Computed values

SnPbSr$_4$S$_6$ (No. 12)
functional: PBEsol+D3
remark: doubtful: it includes the strain energy of another functional's geometry
formation enthalpy: -1.84 eV/atom

Mo$_8$W$_2$Ta (No. 12)
functional: SevenNet-l3i5 (machine-learned potential)
formation enthalpy: -0.09 eV/atom